At the HSE06 (VASP, on relaxed structures, arrangements: 3) level, Si migration via Si³⁺–O–Si⁴⁺ at the Si(110)/SiO₂ interface (model C, crossing 12, Si–O–Si bond angle 136°) under +3.2% strain shows a formation energy referenced to the atom in crystalline Si of 4.64 eV and a hop reaction energy (E_FS − E_IS) of -0.357 eV.